1. aqueous conversion of [Cd(C2H8N2)(H2O)4]²⁺ (octahedral, singlet, ligand bound by 2 amine N) to [Cd(C2H8N2)(H2O)3]²⁺ (trigonal bipyramidal, singlet, ligand bound by 2 amine N), balanced by liquid water; ligand, in any protonation state: ethylenediamine: r2SCAN-D4/SMD//B3LYP-D4 with no outer waters (remark: not checked against measurements) standard Gibbs energy change at 25 °C 9.5 kJ/mol
2. bare Pt(111), reaction MoO2Cl2 → MoO2Cl* + Cl*, 1.07 nm² cell: r2SCAN+rVV10 (remark: not checked against measurements; its electronic state is in doubt) reaction energy (from the separated reactants to the adsorbed products) -1.91 eV
3. CH3CH2OH adsorbed on the Ru(0001) surface: optB88-vdW//rev-vdW-DF2 (remark: the same calculation in rev-vdW-DF2 missed its lab check on binding energies) harmonic free energy of adsorption at 10 Pa (200 °C) 0.32 eV, harmonic free energy of adsorption at 10 Pa (300 °C) 0.56 eV, harmonic free energy of adsorption at 10 Pa (400 °C) 0.80 eV
4. amorphous SiO2 with 4.1 Si-CH3 per nm², etch step (*O)3Si(CH3) + HF(g) + H2O(g) → (*O)3SiF + CH4(g) + H2O(g) (HF replacing CH3, with H2O as the proton's relay), one Si at the site coordinated before the step to O at 1.62, 1.64 and 1.67 Å and C at 1.85 Å, 1.45 nm² simulation cell: r2SCAN+rVV10 (remark: may include the release of crowding strain; one patch of a glass that a learned potential made; one site of one small amorphous model) length of the new Si-F bond in the product 1.58 Å
5. a shorted capacitor of polar (Pca21) Hf0.5Zr0.5O2 (001) between Si-ended WSi2(001) electrodes, 8 cation planes thick, ordered alloy, tetragonal WSi2 strained to fit the film, abrupt single-domain model, polarization counted from cubic fluorite, planes counted from the interface that the polarization points away from: r2SCAN+rVV10 (remark: not checked against measurements) mean cation Bader charge in cation plane 1 2.55 e, mean cation Bader charge in cation plane 2 2.67 e, mean cation Bader charge in cation plane 3 2.67 e, mean cation Bader charge in cation plane 4 2.67 e, mean cation Bader charge in cation plane 5 2.67 e, mean cation Bader charge in cation plane 6 2.67 e
6. polar orthorhombic (Pca21) HfO2 with Y on 6.25% of the cation sites and compensating vacancies on 1.56% of the O sites, (111) film at -2% biaxial strain, one quasi-random Hf30Y2O63 cell, single domain, axis 1 the long one and 3 along the polarization as counted from fluorite: r2SCAN+rVV10 (remark: not checked against measurements) piezoelectric constant d33,f of a clamped film (along its normal) -2.88 pm/V
7. Ga–As bond cleavage in GaCl2(H2O)-AsH2 (a cluster model of GaAs) by HBr in aqueous solution, 3 extra explicit H2O, [preassociated etchant] = 1 M, via initial coordination of the entering group to the metal: ωB97M-V/SMD//B3LYP-D4 (remark: this method missed its lab check; in ωB97M-V/SMD it lies below a neighboring minimum, so is no barrier from that side; includes the metal's uptake of water; the metal may hold too few waters) Gibbs energy of the third transition state relative to the separated reactants (Ga-As breaks, 25 °C) 3.9 kJ/mol
8. vdW bilayer with a WSe2 lower layer and a WSSe upper layer (inner Se, central W, outer S) stacked AbA BaB, bottom-up stacking notation, uppercase anions, strained into a commensurate 1×1 cell: HSE06 on r2SCAN+rVV10 geometries (remark: not checked against measurements) calculated band gap 1.9 eV